[r2SCAN+rVV10] free-standing ZrO2 slab (parent phase: polar orthorhombic Pca21, orientation: (111), cation layers: 5), polar axis c, in-plane lattice relaxed, with areas as cut, with 1 × (OH⁻ added on the positive face and H⁺ added on the negative face) per 46 Å² cell (remark: not checked against measurements; sensitive to the arrangement of H; the k-mesh can miss a band edge): depth of the bulk conduction band minimum below the vacuum level of the positive polar face = 2.11 eV, electron affinity E_vac − EC (bulk EC, surface with negative bound polarization charge) = 2.14 eV
[r2SCAN+rVV10] cubic-derived (Fm-3m) HfO2 (111) film with 8 layers of metal ions and vacuum on both sides, bare, held to its symmetry (remark: not checked against measurements; keeps its phase only while its symmetry is held; the k-mesh can miss a band edge): electron affinity measured from the bulk EC to the mean of the two surface vacuum levels = 2.91 eV